Simulation summary

According to r2SCAN+rVV10, a B atom (bonded to 3 C, and to O of the surface) of intact adsorbed BMe3 on (2×2)-O_hcp/Ru(0001) at θ_O = 0.25 (coverage 0.99 per nm²) has a shortest bond length B-C of 1.61 Å, a longest bond length B-C of 1.64 Å, a bond length B-O (to the surface) of 1.64 Å and a height above the adsorbate-free surface's top heavy atom of 1.6 Å.

At the r2SCAN+rVV10 level, wurtzite Al0.75Sc0.25N with B on 2.08% of the cation sites (stress-free, one quasi-random Al35Sc12BN48 cell) (remark: this method missed its lab check) shows an optical permittivity perpendicular to c of 4.82 and an optical permittivity along c of 5.04.

At the ωB97X-D3(BJ) level, the ligand redistribution Pt(CH3)2(CO)2(g) + Zn(C2H5)2(g) → Pt(C2H5)(CH3)(CO)2(g) + Zn(C2H5)(CH3)(g) shows a Pt-C distance (reacting bond in the first reactant) of 2.09 Å, a Pt-C Mayer bond order (reacting bond in the first reactant) of 0.88, a Hirshfeld charge on the Pt in the first reactant of 0.27 e, a Zn-C distance (reacting bond in the second reactant) of 1.96 Å, a Zn-C Mayer bond order (reacting bond in the second reactant) of 0.97 and a Hirshfeld charge on the Zn in the second reactant of 0.48 e.

According to RPBE//rev-vdW-DF2, SiH2F* dissociation to SiH2* + F* at the (110) surface of molybdenum (remark: not checked against measurements) has a reaction energy (each species adsorbed separately) of 0.28 eV.

At the PBEsol on HSE06 geometries level, an Y interstitial in diamond cubic Si (Fd-3m, cubic) (charge 0, spin 3/2, about Td symmetry, nucleus: Si with 4 Si at 2.33 to 2.35 Å, 4.56 Å from the atom with the most spin, mean of 12 alike) (remark: the ground state is unsure; probably depends on the cell's size; the isotropic part lacks core polarization) shows an isotropic ²⁹Si hyperfine coupling a of -8.85 MHz and an axial ²⁹Si hyperfine coupling b (A∥ = a + 2b) of 0.05 MHz.

According to optB88-vdW//rev-vdW-DF2, the reaction Ti(CH3CH(CH3)O)* → Ti* + CH3CH(CH3)O* on N/Ti-terminated TiN(100) (remark: this method puts whole depositions too far uphill) has a reaction energy (each species adsorbed separately) of 1.17 eV.

At the HISS level, an N vacancy near the heterointerface of Al0.25Ga0.75N grown pseudomorphically on GaN(0001) (6.0 Å into the Al0.25Ga0.75N from interface 1, the Ga face, (0001), of GaN against Al0.25Ga0.75N, at a site bonded to 1 Al + 3 Ga) (remark: one site in one model; a metastable level in HSE06; the same calculation in HSE06 missed its lab check) shows a transition level above valence band of GaN (+3/+2) of 1.16 eV and a transition level above valence band of GaN (+2/+1) of 0.96 eV.

At the r2SCAN+rVV10 level, a w-AlN(0001) capacitor (Al(111) electrodes, shorted, V = 0) (6 cation planes thick, fcc Al strained to fit the film, abrupt single-domain model, at the interface that the polarization points toward) (remark: not checked against measurements; an electrode reconstructed) shows an areal density of contacts from the film's Al to the electrode's Al of 12.0 per nm², a shortest length of contacts from the film's Al to the electrode's Al of 2.68 Å and a mean length of contacts from the film's Al to the electrode's Al of 2.77 Å.